Computed values

| Compound | Space group | Case | Theory | Remark | Result |
|---|---|---|---|---|---|
| B2 Co1 Fe4 Si1 | I4/mcm | - | DFT (r2SCAN) | - | bulk modulus 210 GPa |
| Cs1 Ga1 Po2 | C2/c | - | r2SCAN+rVV10 | - | magnetic moment 0.00 μB/atom |
| N5 Nb2 Sr1 Ti1 | Cmcm | - | DFT (r2SCAN) | - | volume 11.9 Å³/atom |
| Co3 Se4 | C2/c | - | DFT (r2SCAN) | - | computed band gap 0.00 eV |
| Ca4 O5 V1 | R-3m | - | DFT (r2SCAN) | - | formation energy -3.00 eV/atom |
| Ni7 O8 | Fm-3m | gap: own, wavelength: 589, thickness: 500 | r2SCAN+U with independent particles and r2SCAN+U's gap | - | absorption coefficient at 589 nm 9.77 per μm; limiting solar efficiency of a film 500 nm thick 17.4 %; electronic permittivity by independent particles 6.29 |
| Co1 Fe2 Ge3 Sc3 | Pnma | - | DFT (r2SCAN) | - | density 5.98 g/cm³; cohesive energy 4.79 eV/atom; states at Fermi level 0.517 per eV per atom |
| CuSeS3 | P-1 | - | r2SCAN+rVV10 | - | magnetic moment 0.00 μB/atom |
| Mn13Pd7Zn | Imm2 | - | DFT (r2SCAN) | - | volume 14.7 Å³/atom |
| La1 O5 Ti1 Y1 | Pnma | - | DFT (r2SCAN) | - | volume 14.4 Å³/atom |
| Nb1 Ni3 O6 | P-1 | - | r2SCAN+U | - | formation energy -1.73 eV/atom |
| Fe1 Li1 O6 Si2 | I-42d | - | r2SCAN+U | - | formation energy -2.59 eV/atom |
| Mg2 S5 V3 | C2/m | - | r2SCANh | - | band gap by r2SCANh 2.85 eV; excess of the least direct gap over the band gap by r2SCANh 0.11 eV |
| Ca3 Ru1 | R-3c | - | DFT (r2SCAN) | - | volume 35.1 Å³/atom |
| Cl4 Mn3 Te2 (120) surface | Pnnm | - | r2SCAN+rVV10 | may be polar | surface energy 0.36 J/m2 |
| N2 O7 Pt1 | P-1 | - | HSE06+D3 | - | computed band gap 3.32 eV |
| Cr2 Te3 V1 | P63/mcm | - | r2SCAN+rVV10 | - | magnetic moment 1.33 μB/atom |
| La4 O12 Tc1 Ti2 | R-3 | - | r2SCAN+U | - | bulk modulus 163 GPa |
| ordered Hf0.125Ti0.875 | P63/mmc | - | DFT (r2SCAN) | - | shear modulus 39 GPa; Young's modulus 104 GPa |
| Mo1 O7 V2 | P21 | - | r2SCAN+U+rVV10 | - | computed band gap 0.26 eV |
| Mo2 N4 Ti1 | Pbcn | - | the RPA on formation and cohesion (on r2SCAN's orbitals) | from hcp Ti | formation energy by the RPA -0.85 eV per atom |
| Al1 Na1 Te2 | I-42d | - | DFT (r2SCAN) | - | magnetic moment 0.00 μB/atom |
| BaOs2O6 | P-31m | - | hybrid DFT (HSE06) | - | computed least direct gap 2.37 eV; density 7.46 g/cm³; energy above competing phases -54 meV/atom |
| Cu2 Mg1 S4 Zr1 | I-4 | - | hybrid DFT (HSE06) | - | computed least direct gap 2.85 eV |